When tetragonal TaZr2TiN4 [P4/mmm] is calculated with RPBE, the electronic density of states near the Fermi level (within about 0.2 eV) is 0.406 states/eV per atom.

When tetragonal TiAlN2 [P4/nmm] is calculated with SCAN, the electronic density of states near the Fermi level (within about 0.2 eV) is 0.183 states/eV per atom.

We ran PBEsol on trigonal InGaAsP3 [P3m1] and found that its electronic density of states near the Fermi level (within about 0.2 eV) is 0.139 states/eV per atom.

We ran PBEsol on tetragonal CuAl2 [P4/mmm] (in the IrAl2 lattice) and found that its electronic density of states near the Fermi level (within about 0.2 eV) is 0.341 states/eV per atom, its average Fermi velocity is 9.755 10⁵ m/s, its direction-averaged Drude plasma frequency is 7.847 eV, its free-carrier plasma energy in the ab plane is 7.602 eV, its intraband plasma frequency ω_p (E ∥ c) is 8.316 eV and its directionally averaged resistivity–mean free path product is 9.036 10⁻¹⁶ Ω m².

When hexagonal ZrTaCu2 [P-6m2] is calculated with r²SCAN+SOC, the electronic density of states near the Fermi level (within about 0.2 eV) is 0.585 states/eV per atom.

When hcp Sr [P63/mmc] is calculated with PBE, the electronic density of states near the Fermi level (within about 0.2 eV) is 1.375 states/eV per atom and the average Fermi velocity is 2.501 10⁵ m/s.

We ran SCAN on tetragonal Ge3C [P-4m2] and found that its electronic density of states near the Fermi level (within about 0.2 eV) is 0.068 states/eV per atom.

We ran LDA on trigonal HfWC [P3m1] and found that its electronic density of states near the Fermi level (within about 0.2 eV) is 0.376 states/eV per atom, its average Fermi velocity is 2.248 10⁵ m/s, its direction-averaged Drude plasma frequency is 1.602 eV, its free-carrier plasma energy in the ab plane is 1.562 eV, its intraband plasma frequency ω_p (E ∥ c) is 1.679 eV and its directionally averaged resistivity–mean free path product is 48.38 10⁻¹⁶ Ω m².

We ran r²SCAN on TiTaAl2 [P4/mmm] and found that its electronic density of states near the Fermi level (within about 0.2 eV) is 0.607 states/eV per atom, its average Fermi velocity is 4.453 10⁵ m/s, its Voigt–Reuss–Hill shear modulus is 80.36 GPa, its VRH Young's modulus is 203.1 GPa, its stiffness matrix element C11 is 296.9 GPa and its stiffness matrix element C12 is 48.90 GPa.

When trigonal Nb2C [P-3m1] is calculated with AM05, the electronic density of states near the Fermi level (within about 0.2 eV) is 0.475 states/eV per atom and the average Fermi velocity is 3.007 10⁵ m/s.

We ran PBE on rock-salt NbC [Fm-3m] and found that its electronic density of states near the Fermi level (within about 0.2 eV) is 0.374 states/eV per atom and its average Fermi velocity is 7.992 10⁵ m/s.

We ran revPBE+D3(BJ) on B2AlNP2 [Imm2] and found that its electronic density of states near the Fermi level (within about 0.2 eV) is 0.120 states/eV per atom.

We ran PBE on hexagonal NbC2 [P6/mmm] and found that its electronic density of states near the Fermi level (within about 0.2 eV) is 0.457 states/eV per atom and its average Fermi velocity is 8.146 10⁵ m/s.

We ran r²SCAN on cubic Nb3In [Pm-3n] and found that its electronic density of states near the Fermi level (within about 0.2 eV) is 1.477 states/eV per atom.

We ran PBE on anti-CdI2-type Ta2C (ε_[0001] = +1%, uniaxial) and found that its electronic density of states near the Fermi level (within about 0.2 eV) is 0.237 states/eV per atom, its E_strain is 1.938 meV/atom and its tension-positive uniaxial stress is 4.232 GPa.

We ran PBEsol on tetragonal TaWSi4 [P4/mmm] and found that its electronic density of states near the Fermi level (within about 0.2 eV) is 0.212 states/eV per atom, its direction-averaged Drude plasma frequency is 3.843 eV, its free-carrier plasma energy in the ab plane is 4.445 eV, its intraband plasma frequency ω_p (E ∥ c) is 2.188 eV, its directionally averaged resistivity–mean free path product is 22.73 10⁻¹⁶ Ω m² and its ab-plane ρ × λ is 17.12 10⁻¹⁶ Ω m².